DFT results

compound & space group & system & method & remark & result & experiment \\
\hline
geikielite (MgTiO3) & - & Y dopant on a Mg site, 1 in 8 & r2SCAN & - & substitution energy -0.70 eV & - \\
TiMo2 & P-3m1 & (10-11)-oriented surface, 8.9 Å film & PBEsol & - & surface energy 2.91 J/m² & - \\
Sc3Cu6Ga5 & C2/m & neutral Sc-site vacancy (12-fold site), 28-atom cell, from the pure elements & SOGGA & doubtful: it includes the strain energy of another functional's geometry & formation energy 3.18 eV & - \\
PtPd2Te6 & - & thin film exposing the (11-20) face, about 10 Å thick ({10-10} on the underlying hexagonal axes), with S for the outermost Te & PBEsol & - & calculated band gap Eg 0.00 eV & - \\
In2Ga2P3As & P3m1 & - & PET-OMAD-S (machine-learned potential) & - & ΔHf -0.24 eV/atom & - \\
Pd4CuIn & C2/m & (010)-oriented surface, 7.6 Å film & LDA & - & work function 4.96 eV & - \\
orpiment (As2S3) & - & Sb dopant on an As site (site 2 of 2), 1 in 16 & r2SCAN+D3(BJ)-ATM & - & calculated largest Eg near the Fermi energy 2.068 eV; calculated energy gap between occupied and unoccupied states 2.068 eV & undoped As2S3 (monoclinic, P21/c): band gap 2.5 eV \\
C15 NbCr2 & - & Sb dopant on a Cr site, 1 in 16 & HSE06 & - & substitution energy -1.41 eV & - \\
MgLa2Pd3As4 & P-4m2 & neutral Pd-site vacancy (4-fold site), 40-atom cell & HSE06 & - & density of states within about 0.4 eV of the Fermi energy 0.273 states/eV per atom & - \\
La8P3Se5 & R-3m & neutral P-on-Se antisite defect (site 3 of 3), 32-atom cell, from the pure elements & r2SCAN & - & formation energy 0.90 eV & - \\
KPdH & Cmcm & - & PBEsol & - & elastic-constant Debye temperature TD 188.2 K & - \\
Sc8Bi3SbS4 & Fmm2 & - & HSE06 & - & ΔHf -1.39 eV/atom & - \\